Calculated properties

r2SCAN meta-GGA run on NbHfC2 (Pmmn), (010) face, 9.1 Å thick (remark: doubtful: it includes the strain energy of another functional's geometry) finished: surface energy per unit area = 1.59 J/m^2
PET-OMat-S (machine-learned potential) run on ReVSi4 (C2/m), (100) face, 11.6 Å thick finished: surface energy per unit area = 2.24 J/m^2
GGA-PBE run on B2 AlFe, (110) face, 4.0 Å thick (remark: doubtful: it includes the strain energy of another functional's geometry) finished: surface energy per unit area = 1.73 J/m^2
PET-MAD-S 1.6 (machine-learned potential) run on monoclinic GaInO3, (100) face, 19.1 Å thick finished: surface energy per unit area = 0.57 J/m^2
GGA-PBEsol run on L11 NiCu (R-3m), (10-10) surface, 5.7 Å film finished: surface energy per unit area = 2.35 J/m^2
r2SCAN meta-GGA run on cubic GeTe (Fm-3m), (100) face, 6.0 Å thick (remark: doubtful: it includes the strain energy of another functional's geometry) finished: surface energy per unit area = 0.11 J/m^2
r2SCAN meta-GGA run on VO2(B), (100) face, 17.2 Å thick (remark: doubtful: it includes the strain energy of another functional's geometry) finished: surface energy per unit area = 0.90 J/m^2
GGA-PBEsol run on Al2GaInN4 (Cm), (010) face, 4.8 Å thick finished: surface energy per unit area = 1.92 J/m^2
MACE-MPA-0 (machine-learned potential) run on Zn2SeTe (P3m1), (11-20) face, 6.2 Å thick finished: surface energy per unit area = 0.21 J/m^2
EAM (force field) run on Ni3Fe4 (C2/m), (110) face, 3.9 Å thick finished: surface energy per unit area = 1.84 J/m^2
vdW-DF-cx run on Ti2VCN2 (P-3m1), (10-10) surface, 7.8 Å film (remark: doubtful: it includes the strain energy of another functional's geometry) finished: surface energy per unit area = 3.23 J/m^2
GGA-PBEsol run on NbTaAsP (Imm2), (010) face, 6.8 Å thick finished: surface energy per unit area = 2.70 J/m^2
GGA-PBE run on SnInAg (Amm2), (010) face, 6.9 Å thick (remark: doubtful: it includes the strain energy of another functional's geometry) finished: surface energy per unit area = 0.48 J/m^2
non-SCC DFTB (tight binding) run on low quartz (SiO2), (0001) face, 5.4 Å thick finished: surface energy per unit area = 1.60 J/m^2 [experiment: SiO2 (quartz, P3121): mean surface energy 0.78 J/m² (powder)]
r2SCAN meta-GGA run on hcp Hf (P63/mmc), (10-10) face, 5.5 Å thick finished: surface energy per unit area = 2.10 J/m^2
r2SCAN meta-GGA run on fcc Pd, (110) face, 5.5 Å thick (remark: doubtful: it includes the strain energy of another functional's geometry) finished: surface energy per unit area = 1.86 J/m^2 [experiment: Pd (fcc, Fm-3m): mean surface energy 2.1 J/m²]
r2SCAN+rVV10 run on CuNi2Co2 (R-3m), (10-11) face, 4.2 Å thick (remark: doubtful: it includes the strain energy of another functional's geometry) finished: surface energy per unit area = 2.74 J/m^2
r2SCAN meta-GGA run on YNi2Si2 (I4/mmm), (100) surface, 4.0 Å film (remark: doubtful: it includes the strain energy of another functional's geometry) finished: surface energy per unit area = 1.88 J/m^2
EAM (force field) run on Cu3Ni (C2/m), (010) face, 5.0 Å thick finished: surface energy per unit area = 2.46 J/m^2
DFT-LDA run on L11 PdPt, (11-20) face, 7.0 Å thick (remark: doubtful: it includes the strain energy of another functional's geometry) finished: surface energy per unit area = 2.52 J/m^2
PET-OMat-S (machine-learned potential) run on NiPdGeSi (Pmc21), (010) face, 17.7 Å thick finished: surface energy per unit area = 1.28 J/m^2
GGA-PBEsol run on MgPb2SeTe2 (I4mm), (110) face, 9.4 Å thick (remark: doubtful: it includes the strain energy of another functional's geometry) finished: surface energy per unit area = 0.32 J/m^2
GGA-PBE run on BiMn (P63/mmc), (10-10) face, 11.2 Å thick finished: surface energy per unit area = 0.65 J/m^2
GGA-PBE run on GaIn4P5 (R3m), (11-20) face, 6.1 Å thick (remark: doubtful: it includes the strain energy of another functional's geometry) finished: surface energy per unit area = 0.62 J/m^2
SevenNet-0 (machine-learned potential) run on MnP-type VS, (100) face, 11.7 Å thick finished: surface energy per unit area = 1.02 J/m^2
DFT-LDA run on PdPt5Ge3 (Amm2), (010) surface, 5.9 Å film (remark: doubtful: it includes the strain energy of another functional's geometry) finished: surface energy per unit area = 1.86 J/m^2
r2SCAN+rVV10 run on Cr2TiS4 (C2/m), (001) surface, 5.3 Å film (remark: doubtful: it includes the strain energy of another functional's geometry) finished: surface energy per unit area = 0.83 J/m^2
PBE+D3(BJ) run on InAlN2 (P3m1), (11-20) surface, 8.3 Å film (remark: doubtful: it includes the strain energy of another functional's geometry) finished: surface energy per unit area = 1.67 J/m^2
SevenNet-l3i5 (machine-learned potential) run on CoRuGeSi (P21), (100) face, 9.3 Å thick finished: surface energy per unit area = 1.37 J/m^2
GGA-PBE run on Hg3SeTe2 (P3m1), (11-20) face, 9.1 Å thick (remark: doubtful: it includes the strain energy of another functional's geometry) finished: surface energy per unit area = 0.12 J/m^2
MACE-MPA-0 (machine-learned potential) run on AgPd2Ti (Pmmn), (100) face, 9.2 Å thick finished: surface energy per unit area = 1.31 J/m^2
GGA-PBEsol run on Ge2STe (R3m), (11-20) face, 4.0 Å thick finished: surface energy per unit area = 0.24 J/m^2